Computed values

| crystal | symmetry | method | remark | calculated bandgap [eV] | experiment |
|---|---|---|---|---|---|
| Cs2SrSnI6 (cesium strontium tin iodide) | Fm-3m | r²SCAN+rVV10 | - | 2.91 | - |
| BeAl2TiO6 (beryllium aluminum titanium oxide) | P-1 | DFT-r2SCAN | - | 3.47 | - |
| Bi2O3 (bismuth oxide) | Fd-3m | DFT-PBE | - | 2.72 | Bi2O3 (P21/c): band gap 2.8 eV (approximate) |
| Pt2TeI2 | I-4m2 | DFT-HSE06 | - | 1.25 | - |
| Tm3AuN (thulium gold nitride) | Pm-3m | DFT-r2SCAN | 4f levels left out | 0.00 | - |
| (NH4)2B4O7·H2O | Fdd2 | DFT-HSE06 | - | 6.45 | - |
| La2GeI2 | P6_3/mmc | DFT-HSE06 | - | 0.79 | - |
| Na4(O2)(OH)2 | I4/mmm | r²SCAN+rVV10 | - | 2.48 | - |